compound, method, remark, energy of reaction with all species adsorbed separately [eV]
CHCHCHCHCH(ads) → CHCHCH(ads) + C2H2(ads) on NiAl(100) with Al termination, optB88-vdW//rev-vdW-DF2, not checked against measurements, -0.82